crystal & space group & theory & calculated least direct gap [eV] \\
\hline
Ca2Ni3O8 & P4_332, no. 212 & r2SCAN+U+rVV10 & 1.84 \\